{"compound": "W6AlGa2C3", "space_group": "Cm", "method": "SG4", "formation energy [eV atom⁻¹]": 0.01}
{"compound": "monoclinic As2Te3", "method": "mBEEF", "remark": "doubtful: it includes the strain energy of another functional's geometry", "formation energy [eV atom⁻¹]": 0.01, "experiment": "formation enthalpy = -37.656 kJ/mol (298.15 K)"}
{"compound": "LaScO3", "space_group": "P2_1/m", "method": "DFT (PBEsol)", "formation energy [eV atom⁻¹]": -3.52}
{"compound": "Hg3Ga3Sb2AsTe3", "space_group": "Cm", "method": "HSE06 hybrid DFT", "remark": "doubtful: it includes the strain energy of another functional's geometry", "formation energy [eV atom⁻¹]": -0.26}